pristine W(110), F atom (bonded to C; one of 3 alike) of intact adsorbed CF3COOH, θ = 0.88 nm⁻²
functional: r2SCAN ΔSCF on r2SCAN+rVV10 geometries
remark: not checked against measurements
core-level F 1s binding-energy shift (relative to F bonded to C in gaseous CF3COOH, after adding the adsorbate-free surface's work function): -1.93 eV
initial-state part of the F 1s shift (relative to F bonded to C in gaseous CF3COOH, after adding the adsorbate-free surface's work function): -0.02 eV
final-state (screening) part of the F 1s shift (relative to F bonded to C in gaseous CF3COOH, after adding the adsorbate-free surface's work function): -1.91 eV

wurtzite GaN in P63mc, Ca on Ga's site next to F on N's site, charge +1, atom: F with 3 Ga at 2.13 to 2.23 Å and 1 Ca at 2.22 Å, part of the defect
functional: r2SCAN ΔSCF
remark: such values missed their lab check, which had only other elements
core-level F 1s binding-energy shift (relative to F on N's site at charge +2): -0.15 eV
initial-state part of the F 1s shift (relative to F on N's site at charge +2): -0.43 eV
final-state (screening) part of the F 1s shift (relative to F on N's site at charge +2): 0.28 eV

TaN(100) (cubic, clean, distorted), F atom (bonded to Ta of the surface) of reacted CF (split into C (on N and Ta) and F (on Ta)), θ = 0.65 nm⁻²
functional: PBEsol ΔSCF on r2SCAN+rVV10 geometries
remark: not checked against measurements; the thin slab distorts; the surface is metastable, as it has a lower form; the slab is probably too thin, so it may be 0.4 eV off; other products may be lower
core-level F 1s binding-energy shift (relative to F bonded to H in gaseous HF, after adding the adsorbate-free surface's work function): -6.56 eV

bare monoclinic ZrO2(-111), F atom (bonded to C, and to Zr of the surface) of intact adsorbed CF4, coverage 0.75 per nm²
functional: r2SCAN ΔSCF on r2SCAN+rVV10 geometries
remark: not checked against measurements
core-level F 1s binding-energy shift (relative to F bonded to C in gaseous CF4): -0.61 eV
initial-state part of the F 1s shift (relative to F bonded to C in gaseous CF4): 1.01 eV
final-state (screening) part of the F 1s shift (relative to F bonded to C in gaseous CF4): -1.62 eV

pristine Cu(111), F atom (bonded to C; one of 6 alike) of intact adsorbed hexafluoroacetylacetone (enol), θ = 1.14 nm⁻²
functional: RPBE ΔSCF on r2SCAN+rVV10 geometries
remark: not checked against measurements
core-level F 1s binding-energy shift (relative to F bonded to C in gaseous Hhfac, a mean over 6 such atoms, after adding the adsorbate-free surface's work function): -2.36 eV

(101)-oriented α-cristobalite SiO₂ with a single-silanol surface concentration of 4.9 × 10¹⁴ cm⁻², F atom (bonded to Nb) of intact adsorbed NbF5, θ = 0.61 nm⁻²
functional: PBEsol ΔSCF on r2SCAN+rVV10 geometries
remark: not checked against measurements
core-level F 1s binding-energy shift (relative to F bonded to Nb in gaseous NbF5, a mean over 5 such atoms): -0.77 eV

a-Al₂O₃ with F coverage of 7.2 nm⁻², F atom (bonded to Al of the surface) of reacted CF2 (split into CF (on Al and O) and F (on Al)), θ = 0.90 nm⁻²
functional: r2SCAN ΔSCF on r2SCAN+rVV10 geometries
remark: not checked against measurements; one small patch, and a learned potential made the glass; the surface is metastable, as it has a lower form; other products may be lower
core-level F 1s binding-energy shift (relative to F bonded to C in gaseous CF2): -3.93 eV
initial-state part of the F 1s shift (relative to F bonded to C in gaseous CF2): -2.83 eV
final-state (screening) part of the F 1s shift (relative to F bonded to C in gaseous CF2): -1.10 eV

bare GaAs(110), F atom (bonded to Ga of the surface) of reacted ClF3 (split into Cl (on As), F (on As) and 2 × F (on Ga)), coverage 0.74 per nm²
functional: PBEsol ΔSCF on r2SCAN+rVV10 geometries
remark: not checked against measurements; other products may be lower
core-level F 1s binding-energy shift (relative to F bonded to Cl in gaseous ClF3, a mean over 3 such atoms): -4.39 eV